DFT results

According to r²SCAN ΔSCF, a Ga atom (neighbours O at 1.88, 1.89, 1.95, 1.99 and 2.09 Å; nearest metal Zn at 3.08 Å; 2.48 Å from the defect) at interstitial H (charge +1; as a hydroxyl; nearest metals Ga at 2.4 Å, Ga at 2.5 Å, Zn at 2.7 Å, Ga at 3.0 Å and Ga at 3.1 Å) in amorphous InGaZnO4 (remark: not checked against measurements; a learned potential made the glass; without the cell's charged background, about 0.2 eV higher per unit of positive charge) has a Ga 2p core-level binding energy shift relative to the Ga average in the defect-free film of 0.42 eV.